DFT results

AcFI2, Br incorporated on the I sublattice (Br_I) in a sheet, 1 of 18 replaced by r2SCAN+D4 => calculated max. energy gap near E_F 3.972 eV, calculated HOMO-LUMO gap 3.972 eV
magnesium zinc oxide (MgZn7O8) (R3m), Co incorporated on the Zn sublattice (Co_Zn) (site 4 of 7), 1 of 21 replaced by EV93 => calculated max. energy gap near E_F 0.629 eV, calculated HOMO-LUMO gap 0.043 eV